| crystal | system | method | shortest interfacial N-Rh bond, adsorbate N to substrate Rh [angstrom] |
|---|---|---|---|
| clean Rh(111) surface with adsorbed C6H5NH2 | undissociated, 1.01 molecules/nm² | vdW-DF2 | 2.33 |